First-principles data

formula & symmetry & experiment & theory & result \\
\hline
tetragonal Gd$_2$Os$_2$O$_{11}$ & #139 & - & DFT (r2SCAN) & density 6.52 g/cm³; energy above competing phases 200 meV/atom; cohesive energy 5.43 eV/atom \\
orthorhombic ScAgSn & #46 & - & DFT (r2SCAN) & net moment 0.00 μB/atom \\
La2ZrTiSb2 & P-4m2 & - & DFT (r2SCAN) & energy of formation -0.91 eV/atom \\
orthorhombic KBaFe$_4$As$_4$ & #65 & - & DFT (r2SCAN) & volume 21.4 Å³/atom \\
La2Cu2Cd & P4/mbm & - & DFT-PBE & net moment 0.00 μB/atom \\
tetragonal Zr$_2$P$_2$SeS & #99 & - & DFT (r2SCAN) & energy of formation -1.34 eV/atom \\
Li5Cr2H13 & C2/m & - & DFT-PBEsol & energy of formation -0.25 eV/atom \\
B3 aluminium antimonide & - & smallest direct gap 2.3 eV (zincblende, 0 K, at zone centre) & hybrid DFT (HSE06) & calculated least direct gap 2.31 eV \\
monoclinic calcium chloride iodide & #12 & - & r²SCAN+rVV10 & energy of formation -2.31 eV/atom \\
hexagonal Pt$_6$Al$_2$Si & #189 & - & DFT (r2SCAN) & shear modulus 46 GPa; Young's modulus 129 GPa \\
monoclinic Ca$_2$P$_3$Cl & #15 & - & r²SCANh & calculated least direct gap 2.26 eV; density 2.18 g/cm³; energy above competing phases 137 meV/atom \\
orthorhombic BaCr$_2$Cl$_6$ & #63 & - & DFT-PBE & largest atomic moment 3.45 μB; magnetisation 0.40 T; size of the spin polarisation at Fermi level 100 %; lead of parallel spins over the best other order 26 meV per magnetic atom \\
zircon-type TmCrO$_4$ & - & - & DFT-PBE & shear modulus 50 GPa; Young's modulus 133 GPa \\
L12 NbRu$_3$ & - & - & DFT (r2SCAN) & volume 14.5 Å³/atom \\
tetragonal Ag$_2$BaSiS$_4$ & #121 & - & DFT (r2SCAN) & volume 23.1 Å³/atom \\
orthorhombic LiSrSb & #62 & - & r²SCAN+D3 & density 4.46 g/cm³; energy above competing phases -94 meV/atom \\